{"formula": "YRhSb", "sg": "Pnma", "case": "(100) surface", "xc": "DFT-r2SCAN", "surface energy [J/m²]": 1.29}
{"formula": "TiIrSiO6", "sg": "P42nm, no. 102", "xc": "r2SCAN+U", "bulk modulus [GPa]": 276}
{"formula": "K2MnBr4Cl2", "sg": "C2/m, no. 12", "xc": "r2SCAN+U+rVV10", "largest atomic moment [μB]": 3.35, "magnetisation [T]": 0.00, "lead of parallel spins over the best other order [meV per magnetic atom]": -4}
{"formula": "SrCoSb2S5", "sg": "P212121, no. 19", "xc": "DFT-r2SCAN", "net moment [μB per atom]": 0.00}
{"formula": "In23C40F37", "sg": "P1, no. 1", "xc": "r2SCAN+rVV10", "bulk modulus [GPa]": 64}
{"formula": "BiRh3S6 (bismuth rhodium sulfide)", "sg": "C2/m, no. 12", "xc": "r2SCAN+rVV10", "volume [Å³ per atom]": 18.3}
{"formula": "Ba2(VO)3(PF6)F12", "sg": "R32, no. 155", "xc": "a learned potential, harmonic, on a structure that the potential relaxed and DFT didn't", "lowest optical phonon at Γ (negative if imaginary) by a learned potential [cm⁻¹]": -17, "highest phonon at Γ without the LO shift by a learned potential [cm⁻¹]": 1096, "lowest phonon among the waves that double the cell (negative if imaginary) by a learned potential [cm⁻¹]": -18, "most imaginary phonon (negative, or 0 if there is none) by a learned potential [cm⁻¹]": -18, "top of the phonon spectrum by a learned potential [cm⁻¹]": 1097}
{"formula": "Mg3NiMo4N8 (magnesium nickel molybdenum nitride)", "sg": "P63/mmc, no. 194", "xc": "DFT-r2SCAN", "energy of formation [eV per atom]": -0.87}
{"formula": "Fe5SiB2", "sg": "I4/mcm, no. 140", "case": "(1 0 3) facet", "xc": "DFT-PBEsol", "surface energy [J/m²]": 2.85}
{"formula": "Ca2PbTe3 (calcium lead telluride)", "sg": "Immm, no. 71", "xc": "r2SCAN+rVV10", "shear modulus [GPa]": 26, "Young's modulus [GPa]": 64}
{"formula": "Bi3Te4", "sg": "R-3m", "xc": "r2SCAN+rVV10", "net moment [μB per atom]": 0.00}
{"formula": "Co3GaC (cobalt gallium carbide)", "sg": "Pm-3m, no. 221", "xc": "r2SCAN+DMFT at 600 K with a fixed double counting", "magnetic ions' share of the states at the poorer edge of the gap by DMFT, taken as 0 if there is no gap or a wide band sets it [%]": 0.00, "mean lasting moment of the Co atoms by DMFT [μB]": 0.21}
{"formula": "YHfSnN3 (yttrium hafnium tin nitride)", "sg": "Pnma, no. 62", "xc": "r2SCAN+rVV10", "density [g/cm³]": 7.43, "energy above competing phases [meV/atom]": 77, "cohesive energy [eV/atom]": 6.19}
{"formula": "ZrTi2Fe2Rh3Sn3", "sg": "P3m1, no. 156", "xc": "DFT-r2SCAN", "volume [Å³ per atom]": 16.6}
{"formula": "FeO", "sg": "P21/c", "xc": "DFT-r2SCAN", "net moment [μB per atom]": 0.00}
{"formula": "CuMgO2 (copper magnesium oxide)", "sg": "C2/m, no. 12", "xc": "r2SCAN+U", "volume [Å³ per atom]": 9.7}
{"formula": "intermetallic Fe5ZnAl9", "sg": "I4, no. 79", "xc": "DFT-r2SCAN", "bulk modulus [GPa]": 120}
{"formula": "intermetallic Cr2Mn", "sg": "P-3m1, no. 164", "case": "(11-21) facet", "xc": "r2SCAN+rVV10", "surface energy [J/m²]": 2.23}
{"formula": "InWO4", "sg": "Cmmm", "xc": "r2SCAN+U", "remark": "the magnetic order is undecided", "largest atomic moment [μB]": 0.45, "magnetisation [T]": 0.16, "lead of parallel spins over the best other order [meV per magnetic atom]": 0.0}
{"formula": "LuGa3O6", "sg": "I41/acd", "xc": "DFT-r2SCAN", "energy of formation [eV per atom]": -2.46}
{"formula": "Nb2SiO7", "sg": "C2, no. 5", "xc": "r2SCAN+rVV10", "density [g/cm³]": 4.50, "energy above competing phases [meV/atom]": 47, "cohesive energy [eV/atom]": 6.75}
{"formula": "LuMgTiH7", "sg": "C2221", "xc": "r2SCAN+rVV10", "net moment [μB per atom]": 0.00}
{"formula": "ScCrF5 (scandium chromium fluoride)", "sg": "P21/c, no. 14", "xc": "r2SCAN+U", "remark": "the magnetic order is undecided", "largest atomic moment [μB]": 3.06, "magnetisation [T]": 0.45, "lead of parallel spins over the best other order [meV per magnetic atom]": 0.0}
{"formula": "BiNi3O6", "sg": "Pnma", "xc": "r2SCAN+U+rVV10", "volume [Å³ per atom]": 10.4}
{"formula": "AgMn2GaTe4 (silver manganese gallium telluride)", "sg": "C2, no. 5", "case": "(0 0 1) facet", "xc": "r2SCAN+rVV10", "surface energy [J/m²]": 0.15}
{"formula": "TiV3N4 (titanium vanadium nitride)", "sg": "P63/mmc, no. 194", "xc": "DFT-r2SCAN", "remark": "the magnetic order is undecided", "largest atomic moment [μB]": 0.30, "magnetisation [T]": 0.11, "size of the spin polarisation at Fermi level [%]": 48, "lead of parallel spins over the best other order [meV per magnetic atom]": 1}
{"formula": "Ca3N2 (tricalcium dinitride)", "sg": "R32, no. 155", "xc": "DFT-r2SCAN", "calculated band gap [eV]": 0.81, "experiment": "Ca3N2 (α, anti-bixbyite, Ia-3): band gap 1.55 eV"}
{"formula": "TaCo2As3 (tantalum cobalt arsenide)", "sg": "Cmcm, no. 63", "xc": "r2SCAN+rVV10", "density [g/cm³]": 10.05, "energy above competing phases [meV/atom]": 320, "cohesive energy [eV/atom]": 4.65, "states at Fermi level [per eV per atom]": 0.29}
{"formula": "Mg3NbO5", "sg": "P1", "xc": "DFT-r2SCAN", "calculated band gap [eV]": 1.22}
{"formula": "Na4Ga2S5 (sodium gallium sulfide)", "sg": "P21/c, no. 14", "xc": "DFT-HSE06", "calculated band gap [eV]": 3.65}
{"formula": "HfV2C (hafnium vanadium carbide)", "sg": "P4/nmm, no. 129", "xc": "DFT-r2SCAN", "shear modulus [GPa]": 83, "Young's modulus [GPa]": 215}
{"formula": "Y5Si2 (yttrium silicide)", "sg": "C2/m, no. 12", "xc": "DFT-r2SCAN", "remark": "the magnetic order is undecided", "net moment [μB per atom]": 0.06}